Computed values

Q: What does r2SCAN+rVV10 give for SiMe3Cl adsorbed on bare InP(110) (coverage 0.68 per nm², intact)?
A: The net Bader charge of the adsorbate is 0.02 e and the VL shift upon adsorption is -0.76 eV.

Q: What does DFT (r2SCAN) give for an O atom (bonded to 4 In at 2.16 to 2.34 Å) in amorphous In-Zn oxide (In:Zn = 5:1) (defect-free, quenched sample 1) (remark: such values missed their lab check; a learned potential made the glass)?
A: The ¹⁷O quadrupolar coupling constant C_Q is 1.02 MHz and the quadrupolar asymmetry is 0.85.

Q: What does DFT (r2SCAN) give for C (space group Fd-3m) (in uniaxial strain normal to (110), lateral lattice held) (remark: past the first instability in r2SCAN)?
A: The in-plane normal stress in the [001] direction at the highest stress (tensile positive, compressive negative) is 12.3 GPa, the tension-positive in-plane direct stress at right angles to [001] at the highest stress reached is 7.01 GPa, the minimum C–C distance at maximum stress among atoms that are neighbors in the unstrained crystal is 1.51 Å and the longest C–C bond length at peak stress (bonds as defined in the unstrained crystal) is 1.82 Å.

Task: estimate the rev-vdW-DF2 result for the reaction Ru(acac)3* + H* → Ru(acac)2* + Hacac* on Ru(10-15) (Hacac: acetylacetone (enol), acac: acetylacetonate) (remark: this method puts whole depositions too far uphill).
Answer: ΔE_rxn (species adsorbed separately) -1.03 eV

Task: estimate the collision-limit rate theory on CCSD(T)//ωB97X-D3(BJ) result for the gas-phase reaction of RhCl(CO)2 with HN(CH3)2 to form Rh(N(CH3)2)(CO)2 by proton transfer and HCl elimination (remark: the same calculation in ωB97M-V missed its lab check on rates; no saddle was found, and the real rate may be far lower; the pair may be trapped as a complex).
Answer: log10 of the upper-bound bimolecular rate constant in cm³/(molecule·s) at 100 °C (high-pressure limit) -17.9, log10 of the upper-bound bimolecular rate constant in cm³/(molecule·s) at 200 °C (high-pressure limit) -16.4, log10 of the upper-bound bimolecular rate constant in cm³/(molecule·s) at 300 °C (high-pressure limit) -15.4 and log10 of the upper-bound bimolecular rate constant in cm³/(molecule·s) at 400 °C (high-pressure limit) -14.7

Task: estimate the harmonic transition-state theory on rev-vdW-DF2 result for the reaction CCHCHCHCHC* → 2 CHCHC* on Ir(111) (remark: this method missed its lab check on barriers).
Answer: log10 of the forward rate constant in s⁻¹ at 200 °C -2.9, log10 of the forward rate constant in s⁻¹ at 300 °C 0.0, log10 of the forward rate constant in s⁻¹ at 400 °C 2.1 and log10 of the backward rate constant in site⁻¹ s⁻¹ at 300 °C and unit coverages 3.5

Q: What does PBE0-D3(BJ)//ωB97X-D3(BJ) give for the process e⁻ + ZnCl(NiPr2) → ZnCl⁻ + NiPr2 (DEA, gas phase) (remark: not checked against measurements)?
A: The thermochemical threshold at 0 K is 0.82 eV.

Q: What does CCSD(T)//ωB97X-D3(BJ) give for the gas-phase reaction e + SnOBr2 → SnBr2 + O⁺ + 2e (remark: not checked against measurements)?
A: The thermochemical threshold at 0 K is 16.00 eV.

Q: What does transition-state theory on HSE06-D3(BJ)//r2SCAN+rVV10 with a ωB97M-V cluster correction give for the etch step (*Si)3Si• + COF2(g) → (*Si)3SiF + COF(g) (the dangling bond taking F from COF2) on Si(111), with one H on each top Si atom (1.15 nm² cell) (remark: r2SCAN+rVV10 missed its lab check on barriers; a lower path may exist; semilocal DFT tends to lower or remove radicals' barriers)?
A: The decadic logarithm of the barrier-crossing frequency per vacant site in s⁻¹ from the gas at 1 Torr and 25 °C is -19.1, the decadic logarithm of the barrier-crossing frequency per vacant site in s⁻¹ from the gas at 1 Torr and 250 °C is -9.6, the decadic logarithm of the barrier-crossing frequency per vacant site in s⁻¹ from the gas at 1 Torr and 600 °C is -4.4, the log base 10 of the per-second reaction rate constant of the adsorbed species at 25 °C is -10.8 and the log base 10 of the per-second reaction rate constant of the adsorbed species at 250 °C is -0.6.

Task: estimate the ωB97M-V//ωB97X-D3(BJ) result for the gas-phase fragmentation [Mo(CO)2(N2)]⁺ → [Mo(CO)2]⁺ + N2 (remark: not checked against measurements; unsure, as CCSD(T) disagrees; a ground state's spin is unsure).
Answer: ΔE_diss(0 K) 0.67 eV

Q: What does r2SCAN ΔSCF give for Si on Hf's site in HfSiO4 (space group I41/amd) (charge 0, atom: O with 1 Si at 1.59 Å and 1 Hf at 1.99 Å, 3.0 Å from the defect) (remark: such values missed their lab check)?
A: The O 1s core-level shift relative to the perfect crystal is -0.92 eV, the initial-state contribution to the O 1s core-level shift relative to the perfect crystal is -0.94 eV and the screening contribution to the O 1s binding-energy shift with respect to the pristine crystal is 0.02 eV.

Task: estimate the CCSD(T)//ωB97X-D3(BJ) result for the gas-phase dissociative ionization e⁻ + WHCl → WH⁺ + Cl + 2 e⁻ (remark: not checked against measurements).
Answer: thermochemical threshold at 0 K 12.28 eV